## RuPtGeSi (Pmc2_1, no. 26)
SevenNet-0 (machine-learned potential) results
formation enthalpy: -0.56 eV per atom

## Ga5N2As3 (C2, no. 5)
DFT (PBEsol) results
a: 11.41 Å
cell parameter along the b axis: 5.180 Å
c: 8.124 Å
volumetric mass density: 5.783 g/cm³
average nearest-neighbor distance ⟨dNN⟩: 2.117 Å
β (conventional cell): 134.0 degrees

## SnHfO4 (Pmmn, no. 59), at p = 8 GPa
DFT (PBEsol) results
a: 3.504 Å
cell parameter along the b axis: 3.545 Å
c: 10.34 Å
volumetric mass density: 9.343 g/cm³
average nearest-neighbor distance ⟨dNN⟩: 2.032 Å
mean distance between the tin site and the 8 closest atoms: 2.206 Å

## ordered Ba0.5Sr0.25Ca0.25TiO3 (I4/mmm, no. 139), +1% (110) biaxial strain
r²SCAN+rVV10 results
mean atomic volume: 12.3 Å³/atom